Calculated properties

* Ta4Nb2Zr2SiGe3 (I4mm): AM05 (remark: doubtful: it includes the strain energy of another functional's geometry) energy of mixing from ZrNbTa2Ge2 and ZrNbTa2Si2 in the P4mm structure -3.311 meV/atom